Calculated properties

gas-phase reaction [GaMe2(OAc)]2 → 2 GaMe2(OAc) by a collision-limit estimate on CCSD(T)//PBE0-D3(BJ) (remark: not checked against measurements) => log10 of an upper bound on the high-pressure rate constant in s⁻¹ (200 °C) 10.3, log10 of an upper bound on the high-pressure rate constant in s⁻¹ (300 °C) 11.8, log10 of an upper bound on the high-pressure rate constant in s⁻¹ (400 °C) 12.9
gas-phase reaction Mg(Me-amd)2 → Mg(Me-amd) + Me-amd, Me-amd: N,N'-dimethylacetamidinato by a collision-limit estimate on ωB97M-V//PBE0-D3(BJ) (remark: not checked against measurements) => log10 of an upper bound on the high-pressure rate constant in s⁻¹ (200 °C) -27.5, log10 of an upper bound on the high-pressure rate constant in s⁻¹ (300 °C) -19.1, log10 of an upper bound on the high-pressure rate constant in s⁻¹ (400 °C) -13.1
gas-phase reaction TiH(OMe)3 → Ti(OMe)3 + H by a collision-limit estimate on ωB97M-V//PBE0-D3(BJ) (remark: not checked against measurements) => log10 of an upper bound on the high-pressure rate constant in s⁻¹ (200 °C) -9.6, log10 of an upper bound on the high-pressure rate constant in s⁻¹ (300 °C) -4.9, log10 of an upper bound on the high-pressure rate constant in s⁻¹ (400 °C) -1.6
gas-phase reaction [Zn(OMe)2]2 → 2 Zn(OMe)2 by a collision-limit estimate on ωB97M-V//PBE0-D3(BJ) (remark: not checked against measurements) => log10 of an upper bound on the high-pressure rate constant in s⁻¹ (200 °C) 0.1, log10 of an upper bound on the high-pressure rate constant in s⁻¹ (300 °C) 3.4, log10 of an upper bound on the high-pressure rate constant in s⁻¹ (400 °C) 5.7
the gas-phase reaction Ru(CO)4(NMe3) → Ru(CO)4 + NMe3 by a collision-limit estimate on PBE0-D3(BJ) (remark: not checked against measurements) => log10 of an upper bound on the high-pressure rate constant in s⁻¹ (200 °C) 8.8
the gas-phase reaction Ge(iPr-amd)2 → Ge(iPr-amd) + iPr-amd, iPr-amd: N,N'-diisopropylacetamidinato by a collision-limit estimate on PBE0-D3(BJ) (remark: not checked against measurements) => log10 of an upper bound on the high-pressure rate constant in s⁻¹ (400 °C) 0.4
gas-phase reaction TiI(OMe)3 → Ti(OMe)3 + I by a collision-limit estimate on ωB97M(2)//PBE0-D3(BJ) (remark: not checked against measurements) => log10 of an upper bound on the high-pressure rate constant in s⁻¹ (200 °C) -13.8, log10 of an upper bound on the high-pressure rate constant in s⁻¹ (300 °C) -8.4, log10 of an upper bound on the high-pressure rate constant in s⁻¹ (400 °C) -4.5
the gas-phase reaction [Ca(Me-amd)2]2 → 2 Ca(Me-amd)2, Me-amd: N,N'-dimethylacetamidinato by a collision-limit estimate on ωB97M-V//PBE0-D3(BJ) (remark: not checked against measurements) => log10 of an upper bound on the high-pressure rate constant in s⁻¹ (200 °C) -1.2, log10 of an upper bound on the high-pressure rate constant in s⁻¹ (300 °C) 2.3, log10 of an upper bound on the high-pressure rate constant in s⁻¹ (400 °C) 4.8
gas-phase reaction HfPh(OMe)3 → Hf(OMe)3 + Ph by a collision-limit estimate on ωB97M(2)//PBE0-D3(BJ) (remark: not checked against measurements) => log10 of an upper bound on the high-pressure rate constant in s⁻¹ (200 °C) -21.2, log10 of an upper bound on the high-pressure rate constant in s⁻¹ (300 °C) -14.1, log10 of an upper bound on the high-pressure rate constant in s⁻¹ (400 °C) -9.1
the gas-phase reaction Mo(PF3)6 → Mo(PF3)5 + PF3 by a collision-limit estimate on r2SCAN-D4//PBE0-D3(BJ) (remark: not checked against measurements) => log10 of an upper bound on the high-pressure rate constant in s⁻¹ (200 °C) 0.8
gas-phase reaction CaMe2 → CaMe + Me by a collision-limit estimate on ωB97M(2)//PBE0-D3(BJ) (remark: not checked against measurements) => log10 of an upper bound on the high-pressure rate constant in s⁻¹ (200 °C) -6.5, log10 of an upper bound on the high-pressure rate constant in s⁻¹ (300 °C) -2.6, log10 of an upper bound on the high-pressure rate constant in s⁻¹ (400 °C) 0.2
the gas-phase reaction Ta(NMe2)5 → Ta(NMe2)4 + NMe2 by a collision-limit estimate on r2SCAN-D4//PBE0-D3(BJ) (remark: not checked against measurements) => log10 of an upper bound on the high-pressure rate constant in s⁻¹ (400 °C) -0.4
gas-phase reaction AlMe2(SiH3) → AlMe2 + SiH3 by a collision-limit estimate on PBE0-D3(BJ) (remark: not checked against measurements) => log10 of an upper bound on the high-pressure rate constant in s⁻¹ (200 °C) -13.9, log10 of an upper bound on the high-pressure rate constant in s⁻¹ (300 °C) -8.4, log10 of an upper bound on the high-pressure rate constant in s⁻¹ (400 °C) -4.6
gas-phase reaction [Cd(OEt)2]2 → 2 Cd(OEt)2 by a collision-limit estimate on r2SCAN-D4//PBE0-D3(BJ) (remark: not checked against measurements) => log10 of an upper bound on the high-pressure rate constant in s⁻¹ (200 °C) 2.5